Computed values

Formula; System; Functional; Remark; In 3d5/2 BE shift from the substrate signal [eV]; In 3d5/2 initial-state shift vs. the substrate line [eV]; In 3d5/2 XPS shift due to final-state effects, measured from the substrate's own peak [eV]
hydroxylated bixbyite In₂O₃(111) substrate with 3.4 × 10¹⁴ bridging OH groups/cm²; "surface In atom (bonded to 5 O, and to N of the adsorbate; 1.3 Å below the adsorbate-free surface's top heavy atom; one of 2 alike) beside the adsorbed product of the step OH* + NH3 → NH2* + H2O, surface coverage 0.56 nm⁻²"; r²SCAN ΔSCF on r²SCAN+rVV10 geometries; the product may have lower forms; 0.14; 0.05; 0.09